DFT results

We ran r2SCAN meta-GGA on TaIr7 (P-6m2) and found that its formation energy is -0.34 eV per atom.

We ran r2SCAN meta-GGA on Al2Si2O7 (P43212) and found that its formation energy is -2.95 eV per atom. In experiments on Al2Si2O7 (metakaolinite), the formation enthalpy is -3.125 eV/atom (298 K).

When KFe12Sn6 (P-31m) is calculated with r2SCAN meta-GGA, the formation energy is 0.10 eV per atom.

We ran r²SCANh on Ag15CuTa15NbO48 (P1) and found that its formation energy is -2.24 eV per atom.

We ran r2SCAN meta-GGA on La4CuSb4 (P42/nmc) and found that its formation energy is -1.32 eV per atom.

When Li3Rh3Pd2In2 (R-3m) is calculated with r2SCAN meta-GGA, the formation energy is -0.39 eV per atom.

We ran r²SCANh on ordered ZnSn0.5Si0.5As2 (I-4) and found that its formation energy is -0.28 eV per atom.

When NaZrInB (P-3m1) is calculated with r²SCAN+rVV10, the formation energy is -0.48 eV per atom.